DFT results

crystal; system; method; mean distance from N to 3 N neighbours (for the defect's N) [Å]
wurtzite aluminium nitride; N on the Al site (N_Al), charge state +1, Cs symmetry; RPBE at r2SCAN's lattice; 1.506